Boltzmann equation in r²SCAN+rVV10 gives gamma′-V2O5 (Pnma) (temperature: 300) an average lattice thermal conductivity at 300 K from the Boltzmann transport equation with r2SCAN of 2.36 W/m·K, a κ_lat along the lowest-conductivity axis (T = 300 K, BTE, r²SCAN) of 1.64 W/m·K, a lattice thermal conductivity anisotropy ratio κ_max/κ_min at 300 K (BTE, r2SCAN) of 2.16, a mean relative spectral width of the phonon modes at 300 K from Boltzmann transport theory at the r²SCAN level of 4.50 % and a relative coherence contribution to the lattice thermal conductivity at 300 K (BTE, r2SCAN) of 29.00 %. Experiment gives V2O5 (Pmmn) a thermal conductivity of 4.4 W/(m K) (298 K).
r²SCAN+rVV10 predicts that Hg2CdZnS4 (P-42m) (temperature: 300) has a c-axis phonon thermal conductivity κph at T = 300 K (Boltzmann transport equation, r²SCAN meta-GGA) of 0.73 W/m·K.
DFT-r2SCAN gives MgNi3B2 (Cccm) a bulk resistivity at room temperature of 24.4 μΩ-cm.
DFT-HSE06 predicts that Ca2AgCuO4 (Cmce) has a calculated Eg^dir of 1.01 eV and a calculated Eg^SOC of 0.91 eV.
DFT-r2SCAN gives the Na2BaMo2O8(20-1) surface (C2/c) a surface energy σ of 0.27 J m-2.
DFT-r2SCAN gives the GdLu3O6(110) surface (Ibca) a surface energy σ of 1.40 J m-2.
MPB, on r²SCAN+rVV10 with the gap of HSE06 gives wurtzite BeS a min. wavelength for anomalous dispersion (negative β2) in a waveguide of 544 nm.
r²SCAN+rVV10 with the gap of HSE06, with independent particles gives CsRbMgCd2Te4 (Ima2) (gap: HSE06) a film thickness required to reach an optical density of 3 at 193 nm of 51 nm, a refractive index n of the film at 193 nm of 1.83 and a 193 nm k value of the film of 2.08.
DFT-r2SCAN predicts that Hf3ZrO8 (P-1) has a compression modulus of 236 GPa.
DFT-r2SCAN gives Sr2La3C10 (I4/mmm) an absolute reflectance anisotropy between polarizations at 633 nm of 7 points, a ⟨ε2^inter⟩ (λ = 800–2500 nm) of 12.0, a spectrally averaged (700–1350 nm) volume-normalised absorption of a small nanosphere in water of 39.1 μm² per μm³ and a spectrally averaged (400–700 nm) volume-normalised absorption of a small nanosphere in water of 19.0 μm² per μm³.
DFT-r2SCAN gives Rh3IrO6 (R3) a net magnetic moment μ of 0.00 Bohr magnetons per atom.
DFT-r2SCAN predicts that the LiMnN2(101) surface (I-42d) has a surface energy σ of 1.15 J m-2.
DFT-r2SCAN gives Ca2Mg(CO3)3 (P-3c1) a V/N of 11.2 Å³/atom.
r²SCANh predicts that In6RuSi2O8 (Fm-3m) has a calculated electronic band gap of 0.97 eV.
DD-r²SCANH predicts that ScAlF6 (R-3) has a DD-r²SCANH Eg(min. direct) − Eg(fundamental) of 0.00 eV.
the study of doping limits (r²SCAN+rVV10, against HSE06's band edges) predicts that Pd2HfS6 (R-3m) has a p-type doping limit relative to the valence band maximum of -0.74 eV and a CBM energy minus n-type Fermi-level pinning energy of -0.31 eV.
r²SCAN+rVV10 gives TiTeSe (P3m1) a modulus of rigidity (G) of 22 GPa and an E of 53 GPa.
r²SCAN+D4 predicts that HgV2O6 (Pbcn) has a maximum acousto-optic figure of merit M2 for longitudinal waves of 8.60 10⁻¹⁵ s³/kg, a Brillouin figure (n⁷p²/ρv)_max of 412.6 10⁻⁹ m² s/kg, a dn_avg/dP of 6.44 10⁻³ per GPa and a max. stress optical coefficient (SOC) of 21.2 per TPa.
DFT-PBEsol predicts that LiMg6Ga3 (P63mc) has a modulus of rigidity (G) of 19 GPa and an E of 49 GPa.
DFT-r2SCAN predicts that α-LaB3O6 has a density of 4.20 g/cm3 and a cohesive energy (E_coh) of 6.93 eV per atom. In the lab, LaB3O6 (C2/c) shows a density of 4.219 g/cm³ (single crystal, calculated from X-ray cell).
DFT-HSE06 gives Mg2Sc3AlS8 (R-3m) (temperature: 300) a κL along the highest-κL direction (BTE, HSE06, 300 K) of 9.12 W/m·K, an orientation-averaged phonon thermal conductivity at 300 K excluding phonon-isotope scattering (BTE with the HSE06 hybrid functional) of 9.07 W/m·K, a Γ_4ph/Γ_total of heat-carrying modes (300 K, BTE, HSE06) of 5.6 %, a Λ50 at 300 K (phonon BTE, HSE06) of 109.7 nm, a 300 K lattice thermal conductivity (LTC) along a from the Peierls–Boltzmann equation using HSE06 of 9.12 W/m·K and a lattice contribution to the thermal conductivity along b at 300 K (Boltzmann transport, HSE06 hybrid functional) of 9.12 W/m·K.
DFT-HSE06 predicts that SiC2 (R-3m) has a calculated Eg^dir of 2.07 eV.
DFT-HSE06 gives rhombohedral LaAlO3 (temperature: 600) a HSE06 lattice thermal conductivity κ_lat in the c direction at 600 K from the phonon Boltzmann equation of 5.81 W/m·K.
DFT (LDA) predicts that the orthorhombic Mo2C(121) surface has a surface energy σ of 3.23 J m-2.